Calculated properties

amorphous InGaZnO4 of low density (4.75 g/cm³), O atom (bonded to 2 Ga and 1 Zn; to 1 In, 1 Ga and 1 Zn without the defect; 2.14 Å from the defect) at an O vacancy (charge +2; the missing O was bonded to 2 In, 1 Ga and 1 Zn; nearest metals Ga at 2.1 Å, In at 2.2 Å, In at 2.7 Å, Zn at 2.9 Å and Ga at 3.1 Å) by r2SCAN (remark: such values missed their lab check; a learned potential made the glass; includes a lasting rearrangement of the glass) → C_Q (e²qQ/h) of ¹⁷O 4.61 MHz, electric-field-gradient (EFG) asymmetry η 0.77
non-crystalline In-Zn oxide of metal composition In:Zn = 1:3, O atom (bonded to 1 In and 3 Zn; 2.51 Å from the defect) at an O vacancy holding one H (charge -1; as H on metal; the missing O was bonded to 1 In and 3 Zn; nearest metals In at 1.4 Å, Zn at 1.8 Å, Zn at 2.1 Å, Zn at 2.7 Å and Zn at 3.3 Å) by LAK on r²SCAN geometries (remark: such values missed their lab check; a learned potential made the glass; it may ionize in a larger cell; metals trap two of the electrons, and in HSE06 such forms are almost never as stable as charge +1) → C_Q (e²qQ/h) of ¹⁷O -1.21 MHz